Computed values

Formula & Case & Method & Result \\
\hline
H–Hg pair (neutral atoms, isolated) & putative electronic ground state & scalar-relativistic r2SCAN & energy of the HOMO with the atoms 1.3 Å apart -4.34 eV; energy of the HOMO with the atoms 1.4 Å apart -4.55 eV; energy of the HOMO with the atoms 1.5 Å apart -4.75 eV; energy of the HOMO with the atoms 1.6 Å apart -4.94 eV \\
Sc–Rb pair (neutral atoms, isolated) & putative electronic ground state & scalar-relativistic r2SCAN & energy of the HOMO with the atoms 2 Å apart -2.63 eV; energy of the HOMO with the atoms 2.2 Å apart -2.81 eV; energy of the HOMO with the atoms 2.4 Å apart -2.85 eV; energy of the HOMO with the atoms 2.6 Å apart -2.75 eV; energy of the HOMO with the atoms 2.8 Å apart -2.59 eV; energy of the HOMO with the atoms 3 Å apart -2.41 eV \\
Pb–Bi pair (neutral atoms, isolated) & putative electronic ground state & scalar-relativistic r2SCAN & energy of the HOMO with the atoms 1 Å apart -2.41 eV; energy of the HOMO with the atoms 1.1 Å apart -2.40 eV; energy of the HOMO with the atoms 1.2 Å apart -2.76 eV; energy of the HOMO with the atoms 1.3 Å apart -3.22 eV; energy of the HOMO with the atoms 1.4 Å apart -3.66 eV; energy of the HOMO with the atoms 1.5 Å apart -4.05 eV \\
Cl–Y pair (neutral atoms, isolated) & putative electronic ground state & scalar-relativistic r2SCAN & energy of the HOMO with the atoms 0.5 Å apart -5.16 eV; energy of the HOMO with the atoms 0.6 Å apart -5.18 eV; energy of the HOMO with the atoms 0.7 Å apart -5.42 eV; energy of the HOMO with the atoms 0.8 Å apart -3.69 eV; energy of the HOMO with the atoms 0.9 Å apart -2.58 eV; energy of the HOMO with the atoms 1 Å apart -3.12 eV \\
Co–Zn pair (neutral atoms, isolated) & putative electronic ground state & scalar-relativistic r2SCAN & energy of the HOMO with the atoms 1.2 Å apart -3.81 eV; energy of the HOMO with the atoms 1.3 Å apart -3.27 eV; energy of the HOMO with the atoms 1.4 Å apart -3.99 eV; energy of the HOMO with the atoms 1.5 Å apart -4.05 eV; energy of the HOMO with the atoms 1.6 Å apart -4.11 eV; energy of the HOMO with the atoms 1.8 Å apart -4.22 eV \\
Cs–Os pair (neutral atoms, isolated) & putative electronic ground state & scalar-relativistic r2SCAN & energy of the HOMO with the atoms 0.9 Å apart -2.12 eV; energy of the HOMO with the atoms 1 Å apart -2.66 eV; energy of the HOMO with the atoms 1.1 Å apart -4.16 eV; energy of the HOMO with the atoms 1.2 Å apart -5.47 eV; energy of the HOMO with the atoms 1.3 Å apart -4.87 eV; energy of the HOMO with the atoms 1.4 Å apart -4.67 eV \\
C–Ar pair (neutral atoms, isolated) & putative electronic ground state & scalar-relativistic r2SCAN & energy of the HOMO with the atoms 0.1 Å apart -3.22 eV; energy of the HOMO with the atoms 0.125 Å apart -3.20 eV; energy of the HOMO with the atoms 0.15 Å apart -3.27 eV; energy of the HOMO with the atoms 0.2 Å apart -2.39 eV; energy of the HOMO with the atoms 0.25 Å apart -3.42 eV; energy of the HOMO with the atoms 0.3 Å apart -3.95 eV \\
O–Ar pair (neutral atoms, isolated) & putative electronic ground state & scalar-relativistic r2SCAN & energy of the HOMO with the atoms 0.1 Å apart -3.08 eV; energy of the HOMO with the atoms 0.125 Å apart -2.17 eV; energy of the HOMO with the atoms 0.15 Å apart -1.75 eV; energy of the HOMO with the atoms 0.2 Å apart -1.75 eV; energy of the HOMO with the atoms 0.25 Å apart -2.08 eV; energy of the HOMO with the atoms 0.3 Å apart -2.35 eV \\
an isolated pair of neutral N and K atoms & lowest electronic state found & scalar-relativistic r2SCAN & energy of the HOMO with the atoms 0.8 Å apart -4.81 eV; energy of the HOMO with the atoms 0.9 Å apart -5.01 eV; energy of the HOMO with the atoms 1 Å apart -5.13 eV; energy of the HOMO with the atoms 1.1 Å apart -5.10 eV; energy of the HOMO with the atoms 1.2 Å apart -4.95 eV; energy of the HOMO with the atoms 1.3 Å apart -4.75 eV \\
Fe–Rh pair (neutral atoms, isolated) & putative electronic ground state & scalar-relativistic r2SCAN & energy of the HOMO with the atoms 1.2 Å apart -3.75 eV; energy of the HOMO with the atoms 1.3 Å apart -3.80 eV; energy of the HOMO with the atoms 1.4 Å apart -3.70 eV; energy of the HOMO with the atoms 1.5 Å apart -3.85 eV; energy of the HOMO with the atoms 1.6 Å apart -3.77 eV; energy of the HOMO with the atoms 1.8 Å apart -4.44 eV \\
Nb–Hg pair (neutral atoms, isolated) & putative electronic ground state & scalar-relativistic r2SCAN & energy of the HOMO with the atoms 0.35 Å apart -3.06 eV; energy of the HOMO with the atoms 0.4 Å apart -2.55 eV; energy of the HOMO with the atoms 0.45 Å apart -2.21 eV; energy of the HOMO with the atoms 0.5 Å apart -3.14 eV; energy of the HOMO with the atoms 0.6 Å apart -3.35 eV; energy of the HOMO with the atoms 0.7 Å apart -3.91 eV \\
Cs–W pair (neutral atoms, isolated) & putative electronic ground state & scalar-relativistic r2SCAN & energy of the HOMO with the atoms 0.9 Å apart -4.00 eV; energy of the HOMO with the atoms 1 Å apart -3.98 eV; energy of the HOMO with the atoms 1.1 Å apart -3.96 eV; energy of the HOMO with the atoms 1.2 Å apart -4.26 eV; energy of the HOMO with the atoms 1.3 Å apart -4.44 eV; energy of the HOMO with the atoms 1.4 Å apart -4.33 eV \\